Computed values

monoclinic NiWO4 by Boltzmann equation in r2SCAN (remark: without scattering by spins) => ratio of maximum to minimum directional lattice thermal conductivity at 300 K from the Boltzmann transport equation with the r2SCAN functional 1.73, smallest principal value of the lattice thermal conductivity tensor at 300 K from the Boltzmann transport equation with r²SCAN 7.06 W m⁻¹ K⁻¹, average κL (r2SCAN, 300 K) 9.28 W m⁻¹ K⁻¹
rhombohedral indium chromium oxide (In3CrO6) (space group R-3, rhombohedral) by Boltzmann equation in r2SCAN (remark: without scattering by spins) => ratio of maximum to minimum directional lattice thermal conductivity at 300 K from the Boltzmann transport equation with the r2SCAN functional 1.18, smallest principal value of the lattice thermal conductivity tensor at 300 K from the Boltzmann transport equation with r²SCAN 12.15 W m⁻¹ K⁻¹, direction-averaged lattice contribution to the thermal conductivity at 300 K from Boltzmann transport theory at the r2SCAN level 13.64 W m⁻¹ K⁻¹, direction-averaged κL (r2SCAN, 300 K, 20 nm grains) 3.22 W m⁻¹ K⁻¹
Gd6IrO12 (space group R-3) by Boltzmann equation in r2SCAN (remark: without scattering by spins) => ratio of maximum to minimum directional lattice thermal conductivity at 300 K from the Boltzmann transport equation with the r2SCAN functional 1.29, smallest principal value of the lattice thermal conductivity tensor at 300 K from the Boltzmann transport equation with r²SCAN 4.11 W m⁻¹ K⁻¹, average κL (r2SCAN, 300 K) 4.51 W m⁻¹ K⁻¹
tetragonal BaZnAsF (space group P4/nmm, tetragonal) by Boltzmann equation in r2SCAN => ratio of maximum to minimum directional lattice thermal conductivity at 300 K from the Boltzmann transport equation with the r2SCAN functional 1.46, smallest principal value of the lattice thermal conductivity tensor at 300 K from the Boltzmann transport equation with r²SCAN 3.16 W m⁻¹ K⁻¹, mean relative phonon linewidth at 300 K (r2SCAN) 2.3 %, direction-averaged lattice contribution to the thermal conductivity at 300 K from Boltzmann transport theory at the r2SCAN level 4.13 W m⁻¹ K⁻¹
V2SiO5 (space group I41/amd) by Boltzmann equation in r2SCAN (remark: without scattering by spins) => ratio of maximum to minimum directional lattice thermal conductivity at 300 K from the Boltzmann transport equation with the r2SCAN functional 2.17, smallest principal value of the lattice thermal conductivity tensor at 300 K from the Boltzmann transport equation with r²SCAN 5.28 W m⁻¹ K⁻¹, direction-averaged lattice contribution to the thermal conductivity at 300 K from Boltzmann transport theory at the r2SCAN level 9.39 W m⁻¹ K⁻¹, direction-averaged κL (r2SCAN, 300 K, 20 nm grains) 5.65 W m⁻¹ K⁻¹
rhombohedral thallium silver oxide (TlAgO2) (space group R-3m, rhombohedral) by Boltzmann equation in r2SCAN (remark: without scattering by electrons) => ratio of maximum to minimum directional lattice thermal conductivity at 300 K from the Boltzmann transport equation with the r2SCAN functional 1.45, smallest principal value of the lattice thermal conductivity tensor at 300 K from the Boltzmann transport equation with r²SCAN 5.58 W m⁻¹ K⁻¹, average κL (r2SCAN, 300 K) 6.41 W m⁻¹ K⁻¹
monoclinic magnesium zinc sulfide (Mg2ZnS3) (space group Cc, monoclinic) by Boltzmann equation in r2SCAN+rVV10 => ratio of maximum to minimum directional lattice thermal conductivity at 300 K from the Boltzmann transport equation with the r2SCAN functional 1.20, smallest principal value of the lattice thermal conductivity tensor at 300 K from r²SCAN with van der Waals interactions 11.56 W m⁻¹ K⁻¹, r2SCAN Boltzmann-equation mean phonon linewidth relative to frequency at 300 K 0.91 %, direction-averaged lattice contribution to the thermal conductivity at 300 K from Boltzmann transport theory at the r2SCAN level 12.75 W m⁻¹ K⁻¹
SrPd3O6 (space group Cmmm) by Boltzmann equation in r2SCAN (remark: without scattering by electrons) => ratio of maximum to minimum directional lattice thermal conductivity at 300 K from the Boltzmann transport equation with the r2SCAN functional 1.10, smallest principal value of the lattice thermal conductivity tensor at 300 K from the Boltzmann transport equation with r²SCAN 33.54 W m⁻¹ K⁻¹, average κL (r2SCAN, 300 K) 35.3 W m⁻¹ K⁻¹
orthorhombic perovskite ScCrO3 by Boltzmann equation in r2SCAN (remark: without scattering by spins) => ratio of maximum to minimum directional lattice thermal conductivity at 300 K from the Boltzmann transport equation with the r2SCAN functional 1.33, smallest principal value of the lattice thermal conductivity tensor at 300 K from the Boltzmann transport equation with r²SCAN 5.38 W m⁻¹ K⁻¹, average κL (r2SCAN, 300 K) 6.2 W m⁻¹ K⁻¹
trigonal ZrTeSe (space group P3m1, trigonal) by Boltzmann equation in r2SCAN+rVV10 (remark: without scattering by electrons) => ratio of maximum to minimum directional lattice thermal conductivity at 300 K from the Boltzmann transport equation with the r2SCAN functional 5.12, smallest principal value of the lattice thermal conductivity tensor at 300 K from r²SCAN with van der Waals interactions 1.86 W m⁻¹ K⁻¹, direction-averaged lattice contribution to the thermal conductivity at 300 K from Boltzmann transport theory at the r2SCAN level 6.96 W m⁻¹ K⁻¹
orthorhombic strontium silver cobalt nitride (Sr2AgCoN2) (space group Pmmm, orthorhombic) by Boltzmann equation in r2SCAN (remark: without scattering by spins) => ratio of maximum to minimum directional lattice thermal conductivity at 300 K from the Boltzmann transport equation with the r2SCAN functional 6.80, smallest principal value of the lattice thermal conductivity tensor at 300 K from the Boltzmann transport equation with r²SCAN 2.97 W m⁻¹ K⁻¹, direction-averaged lattice contribution to the thermal conductivity at 300 K from Boltzmann transport theory at the r2SCAN level 10.34 W m⁻¹ K⁻¹
Y2CTe (space group P63/mmc) by Boltzmann equation in r2SCAN (remark: without scattering by electrons; metallic, and in good metals electrons carry most of the heat; the lattice part leaves out scattering by electrons, so may be too high) => ratio of maximum to minimum directional lattice thermal conductivity at 300 K from the Boltzmann transport equation with the r2SCAN functional 1.14, smallest principal value of the lattice thermal conductivity tensor at 300 K from the Boltzmann transport equation with r²SCAN 5.31 W m⁻¹ K⁻¹, average κL (r2SCAN, 300 K) 5.55 W m⁻¹ K⁻¹
rhombohedral ScCr(BO3)2 (space group R-3, rhombohedral) by Boltzmann equation in r2SCAN (remark: without scattering by spins) => ratio of maximum to minimum directional lattice thermal conductivity at 300 K from the Boltzmann transport equation with the r2SCAN functional 1.26, smallest principal value of the lattice thermal conductivity tensor at 300 K from the Boltzmann transport equation with r²SCAN 20.80 W m⁻¹ K⁻¹, average κL (r2SCAN, 300 K) 24.4 W m⁻¹ K⁻¹
Cd2Sn2Sb3P (space group C2) by Boltzmann equation in r2SCAN+rVV10 (remark: without scattering by electrons) => ratio of maximum to minimum directional lattice thermal conductivity at 300 K from the Boltzmann transport equation with the r2SCAN functional 1.04, smallest principal value of the lattice thermal conductivity tensor at 300 K from the Boltzmann transport equation with r²SCAN 4.32 W m⁻¹ K⁻¹, direction-averaged lattice contribution to the thermal conductivity at 300 K from Boltzmann transport theory at the r2SCAN level 4.39 W m⁻¹ K⁻¹
monoclinic Zn3SeS2 (space group Cc, monoclinic) by Boltzmann equation in r2SCAN => ratio of maximum to minimum directional lattice thermal conductivity at 300 K from the Boltzmann transport equation with the r2SCAN functional 1.17, smallest principal value of the lattice thermal conductivity tensor at 300 K from the Boltzmann transport equation with r²SCAN 16.52 W m⁻¹ K⁻¹, r2SCAN Boltzmann-equation mean phonon linewidth relative to frequency at 300 K 1.50 %, direction-averaged lattice contribution to the thermal conductivity at 300 K from Boltzmann transport theory at the r2SCAN level 17.89 W m⁻¹ K⁻¹, direction-averaged κL (r2SCAN, 300 K, 20 nm grains) 2.9 W m⁻¹ K⁻¹
tetragonal AgZn2InPo4 (space group I-42m, tetragonal) by Boltzmann equation in r2SCAN (remark: without scattering by electrons) => ratio of maximum to minimum directional lattice thermal conductivity at 300 K from the Boltzmann transport equation with the r2SCAN functional 1.17, smallest principal value of the lattice thermal conductivity tensor at 300 K from the Boltzmann transport equation with r²SCAN 1.76 W m⁻¹ K⁻¹, direction-averaged lattice contribution to the thermal conductivity at 300 K from Boltzmann transport theory at the r2SCAN level 1.96 W m⁻¹ K⁻¹
CuHgInTe3 (space group Cm) by Boltzmann equation in r2SCAN (remark: without scattering by electrons) => ratio of maximum to minimum directional lattice thermal conductivity at 300 K from the Boltzmann transport equation with the r2SCAN functional 1.37, smallest principal value of the lattice thermal conductivity tensor at 300 K from the Boltzmann transport equation with r²SCAN 1.42 W m⁻¹ K⁻¹, average κL (r2SCAN, 300 K) 1.69 W m⁻¹ K⁻¹
rhombohedral CdZnTeSe (space group R3m, rhombohedral) by Boltzmann equation in r2SCAN+rVV10 => ratio of maximum to minimum directional lattice thermal conductivity at 300 K from the Boltzmann transport equation with the r2SCAN functional 1.13, smallest principal value of the lattice thermal conductivity tensor at 300 K from the Boltzmann transport equation with r²SCAN 6.23 W m⁻¹ K⁻¹, mean fractional phonon linewidth ⟨Γ/ω⟩ at T = 300 K from vdW-corrected r²SCAN 1.9 %, direction-averaged lattice contribution to the thermal conductivity at 300 K from Boltzmann transport theory at the r2SCAN level 6.76 W m⁻¹ K⁻¹
Cu2SnSe2S (space group Cmc21) by Boltzmann equation in r2SCAN (remark: without scattering by electrons) => ratio of maximum to minimum directional lattice thermal conductivity at 300 K from the Boltzmann transport equation with the r2SCAN functional 1.13, smallest principal value of the lattice thermal conductivity tensor at 300 K from the Boltzmann transport equation with r²SCAN 5.21 W m⁻¹ K⁻¹, direction-averaged lattice contribution to the thermal conductivity at 300 K from Boltzmann transport theory at the r2SCAN level 5.52 W m⁻¹ K⁻¹
tapiolite FeTa2O6 by Boltzmann equation in r2SCAN (remark: without scattering by spins) => ratio of maximum to minimum directional lattice thermal conductivity at 300 K from the Boltzmann transport equation with the r2SCAN functional 1.14, smallest principal value of the lattice thermal conductivity tensor at 300 K from the Boltzmann transport equation with r²SCAN 5.25 W m⁻¹ K⁻¹, average κL (r2SCAN, 300 K) 5.73 W m⁻¹ K⁻¹
rhombohedral Sr2TeBr2 (space group R-3m, rhombohedral) by Boltzmann equation in r2SCAN+rVV10 => ratio of maximum to minimum directional lattice thermal conductivity at 300 K from the Boltzmann transport equation with the r2SCAN functional 4.20, smallest principal value of the lattice thermal conductivity tensor at 300 K from the Boltzmann transport equation with r²SCAN 0.74 W m⁻¹ K⁻¹, mean fractional phonon linewidth ⟨Γ/ω⟩ at T = 300 K from vdW-corrected r²SCAN 1.5 %, direction-averaged lattice contribution to the thermal conductivity at 300 K from Boltzmann transport theory at the r2SCAN level 2.31 W m⁻¹ K⁻¹
monoclinic indium gallium nitride (InGa7N8) (space group Cm, monoclinic) by Boltzmann equation in r2SCAN => ratio of maximum to minimum directional lattice thermal conductivity at 300 K from the Boltzmann transport equation with the r2SCAN functional 1.09, smallest principal value of the lattice thermal conductivity tensor at 300 K from the Boltzmann transport equation with r²SCAN 90.16 W m⁻¹ K⁻¹, r2SCAN Boltzmann-equation mean phonon linewidth relative to frequency at 300 K 0.20 %, direction-averaged lattice contribution to the thermal conductivity at 300 K from Boltzmann transport theory at the r2SCAN level 95.14 W m⁻¹ K⁻¹
orthorhombic yttrium gold telluride (Y4AuTe3) (space group Cmmm, orthorhombic) by Boltzmann equation in r2SCAN+rVV10 (remark: without scattering by electrons; metallic, and in good metals electrons carry most of the heat; the lattice part leaves out scattering by electrons, so may be too high) => ratio of maximum to minimum directional lattice thermal conductivity at 300 K from the Boltzmann transport equation with the r2SCAN functional 1.35, smallest principal value of the lattice thermal conductivity tensor at 300 K from the Boltzmann transport equation with r²SCAN 7.37 W m⁻¹ K⁻¹, isotropically averaged lattice contribution to the thermal conductivity at 300 K (vdW-corrected r2SCAN) 8.9 W m⁻¹ K⁻¹